{"formula": "bare W(110)", "case": "bis(ethylcyclopentadienyl)ruthenium adsorbed on a full inhibitor layer of butanethiol (bound by BuSH → C4H9S* + ½ H2; 6.1 per nm²), less one molecule per cell,, 1.48 nm² cell", "xc": "r2SCAN+rVV10", "remark": "not checked against measurements; the reference layer relaxed to a lower form", "molecular adsorption energy (negative if bound) [eV]": -0.59}
{"formula": "methylated amorphous SiO2 (a model of SiOCH), with 2.8 Si-CH3 and 1.4 OH per nm², carrying the product of O-H* + Ru(acac)2(CO)2 → O-Ru(acac)(CO)2* + Hacac", "case": "H2 adsorbed, slab cell with a surface area of 1.45 nm²", "xc": "optB88-vdW//r2SCAN+rVV10", "remark": "not checked against measurements; one patch of a glass that a learned potential made; the slab may have a lower form", "molecular adsorption energy (negative if bound) [eV]": -0.37}
{"formula": "bare TiN(100)", "case": "reaction LaCp3 → La(C5H5)2* + C5H5* (LaCp3 = tris(cyclopentadienyl)lanthanum) at a full inhibitor layer of aniline (bound by aniline → C6H6N* + ½ H2; 4.5 per nm²), 1.78 nm² cell", "xc": "rev-vdW-DF2//r2SCAN+rVV10", "remark": "not checked against measurements; a surface atom is drawn up, over an unknown barrier; from a constrained structure, not a true saddle", "transition-state energy (relative to the separated reactants) [eV]": 7.38, "shift of the transition-state energy by the inhibitor (inhibited less uninhibited surface, each at its best site) [eV]": 7.92}
{"formula": "amorphous Si3N4 with 4.3 NH2 and 4.3 NH per nm²", "case": "reaction [C6H5O]* + Hf(NMe2)4 → NMe2* + [C6H5O]Hf(NMe2)3 (Hf(NMe2)4 = tetrakis(dimethylamido)hafnium) at a full inhibitor layer of phenol (bound by phenol → C6H5O* + H*; 1.7 per nm²), less one molecule per cell,, 1.16 nm² cell", "xc": "optB88-vdW//r2SCAN+rVV10", "remark": "not checked against measurements; from a constrained structure, not a true saddle; its edge-sharing tetrahedra may be unusually reactive; one patch of a glass that a learned potential made; the slab has a lower form", "transition-state energy (relative to the separated reactants) [eV]": -0.04, "activation barrier (from the adsorbed state) [eV]": 1.28}
{"formula": "amorphous HfO2 with 6.7 OH per nm²", "case": "reaction Hf(NEtMe)4 → HfC12H32N4(H)* (in which the surface's O-H bond parts, with what it took from the surface in brackets; Hf(NEtMe)4 = tetrakis(ethylmethylamido)hafnium) at a full inhibitor layer of aniline (bound by aniline + OH* → C6H6N* + H2O; 4.2 per nm²), less one molecule per cell,, 1.19 nm² cell, gas at 10 Pa", "xc": "transition-state theory on HSE06-D3(BJ)//r2SCAN+rVV10", "remark": "not checked against measurements; crowded by its periodic images; one patch of a glass that a learned potential made; the product can fall back, so it assumes a further step that takes 1 s; with estimated vibrations", "log10 of the net rate per site in s⁻¹, ignoring competing reactions (150 °C)": -6.0, "log10 of the net rate per site in s⁻¹, ignoring competing reactions (250 °C)": -8.4, "log10 of the net rate per site in s⁻¹, ignoring competing reactions (350 °C)": -10.0}
{"formula": "amorphous Al2O3 with 7.2 F per nm²", "case": "reaction F* + Hf(MeCp)2Me(OMe) → OMe* + Hf(MeCp)2MeF (Hf(MeCp)2Me(OMe) = methoxo(methyl)bis(methylcyclopentadienyl)hafnium), 2.22 nm² cell, gas at 10 Pa", "xc": "transition-state theory on HSE06-D3(BJ)//r2SCAN+rVV10", "remark": "not checked against measurements; one patch of a glass that a learned potential made; the slab has a lower form", "Arrhenius activation energy of desorption of the gaseous product (250 °C) [eV]": 1.28, "log10 of the rate constant of desorption of the gaseous product in s⁻¹ (250 °C)": 6.9}
{"formula": "clean Cu(111) surface", "case": "reaction Ru(tmm)(CO)3 → C7H5O3Ru* + H* (by C-H scission; Ru(tmm)(CO)3 = tricarbonyl(trimethylenemethane)ruthenium), slab cell with a surface area of 0.88 nm²", "xc": "RPBE//r2SCAN+rVV10", "remark": "r2SCAN+rVV10 missed its lab check on barriers; a lower, reacted state exists", "activation barrier (from the adsorbed state) [eV]": 0.90}
{"formula": "bare Ru(0001)", "case": "reaction [C2H5S]* + Hf(NMe2)4 → NMe2* + [C2H5S]Hf(NMe2)3 (Hf(NMe2)4 = tetrakis(dimethylamido)hafnium) at a full inhibitor layer of diethyl disulfide (bound by Et2S2 → 2 C2H5S*; 2.5 per nm²), less one molecule per cell,, 1.57 nm² cell, gas at 10 Pa", "xc": "transition-state theory on rev-vdW-DF2//r2SCAN+rVV10", "remark": "not checked against measurements; an unconfirmed saddle; the separated products may be too high; with estimated vibrations", "log10 of the net rate per site in s⁻¹, ignoring competing reactions (150 °C)": -12.8, "log10 of the net rate per site in s⁻¹, ignoring competing reactions (250 °C)": -9.8, "log10 of the net rate per site in s⁻¹, ignoring competing reactions (350 °C)": -7.7}
{"formula": "clean Mo(110) surface", "case": "reaction [C4H9O3P]H* + MoF6 → [C4H9O3P]MoF5* + HF at a full inhibitor layer of butylphosphonic acid (bound by BuPO3H2 → PC4H10O3* + ½ H2; 5.9 per nm²), less one molecule per cell,, in-plane cell area 1.54 nm², pressure of the gas 10 Pa", "xc": "transition-state theory on rev-vdW-DF2//r2SCAN+rVV10", "remark": "not checked against measurements; each molecule is taken to wait as the bound ion; from a constrained structure, not a true saddle; the adsorbed precursor is ionized, so this holds only at about one per cell; the reference layer relaxed to a lower form; the top may be a constrained point on the way into the layer; with estimated vibrations", "log10 of the net rate per site in s⁻¹, ignoring competing reactions (250 °C)": -4.2, "log10 of the net rate per site in s⁻¹, ignoring competing reactions (400 °C)": -0.6, "log10 of the net rate per site in s⁻¹, ignoring competing reactions (550 °C)": 0.3}
{"formula": "(110)-oriented silicon terminated with one hydrogen per topmost surface atom", "case": "reaction Si-H* + GeCl4 → Si-GeCl3* + HCl, slab cell with a surface area of 1.25 nm²", "xc": "r2SCAN+rVV10", "H-Cl distance at the transition state (a bond that the reaction forms) [Å]": 1.80, "Ge-Si distance at the transition state (a bond that the reaction forms) [Å]": 2.82, "Si-H distance at the transition state (a bond that the reaction breaks) [Å]": 1.79, "Ge-Cl distance at the transition state (a bond that the reaction breaks) [Å]": 2.61, "lower bound on the transition state's imaginary frequency [cm-1]": 821}